{"formula": "Cs₂TlRhCl₆", "sg": "Fm3̄m", "case": "point defect Te_{Cl}, 1 out of 24", "xc": "DFT (LDA)", "M_tot per cell [μB]": 1, "maximum atom-resolved spin moment [μB]": 0.329}
{"formula": "CaWO₄", "sg": "P2/c", "case": "point defect Ag_{Ca}, 1 out of 4", "xc": "DFT (LDA)", "remark": "doubtful: the moment doesn't fit the electron count, so bands are partly filled on this k-mesh", "M_tot per cell [μB]": 0.667, "maximum atom-resolved spin moment [μB]": 0.269}